Computed values

ScPd8 (space group I4/mmm) was studied in r²SCAN, where its permittivity at 633 nm (ε1) equals -7.8 and its permittivity at 633 nm (ε2) equals 17.
Within r²SCAN, rhombohedral Ti₂W₅ (space group R3̄m, no. 166) is found to have a permittivity at 633 nm (ε1) of -1.2 and a permittivity at 633 nm (ε2) of 25.
tetragonal MgZrSb (space group I4/mmm, no. 139) was studied in r²SCAN, where its permittivity at 633 nm (ε1) equals 5.7 and its permittivity at 633 nm (ε2) equals 7.2.
Within r²SCAN, hexagonal YIrIn (space group P6̄2m, no. 189) is found to have a permittivity at 633 nm (ε1) of -0.83 and a permittivity at 633 nm (ε2) of 13.
Within r²SCAN, Ti6CBi (space group R-3m) is found to have a permittivity at 633 nm (ε1) of 4.1 and a permittivity at 633 nm (ε2) of 31.
rhombohedral LaPdCuAl (space group R3m, no. 160) was studied in r²SCAN, where its permittivity at 633 nm (ε1) equals -6.2 and its permittivity at 633 nm (ε2) equals 10.
Within r²SCAN, orthorhombic ScZrNiCu (space group Amm2, no. 38) is found to have a permittivity at 633 nm (ε1) of -4.4 and a permittivity at 633 nm (ε2) of 18.
Within r²SCAN, monoclinic Sc₃Ag₄Ga₂ (space group C2/m, no. 12) is found to have a permittivity at 633 nm (ε1) of -4.8 and a permittivity at 633 nm (ε2) of 13.
trigonal BaSn₂ (space group P3̄m1, no. 164) was studied in r²SCAN, where its permittivity at 633 nm (ε1) equals 12 and its permittivity at 633 nm (ε2) equals 19.
orthorhombic BaAg₅Al₂ (space group Immm, no. 71) was studied in r²SCAN, where its permittivity at 633 nm (ε1) equals -17 and its permittivity at 633 nm (ε2) equals 11.
Within r²SCAN, orthorhombic W₅RuIr₆ (space group Immm, no. 71) is found to have a permittivity at 633 nm (ε1) of 3.7 and a permittivity at 633 nm (ε2) of 34.
monoclinic Ca₃Ga₃Al (space group C2/m, no. 12) was studied in r²SCAN, where its permittivity at 633 nm (ε1) equals -1.1 and its permittivity at 633 nm (ε2) equals 18.
shandite-type Rh₃In₂S₂ was studied in r²SCAN, where its permittivity at 633 nm (ε1) equals -0.80 and its permittivity at 633 nm (ε2) equals 17.
Within r²SCAN, Mg2InN (space group Cmcm) is found to have a permittivity at 633 nm (ε1) of 7.0 and a permittivity at 633 nm (ε2) of 13.
Within r²SCAN, trigonal SrMgZn₂Ge₂ (space group P3̄m1, no. 164) is found to have a permittivity at 633 nm (ε1) of 19 and a permittivity at 633 nm (ε2) of 22.
Within r²SCAN, Pt3AuB (space group R-3m) is found to have a permittivity at 633 nm (ε1) of -6.5 and a permittivity at 633 nm (ε2) of 14.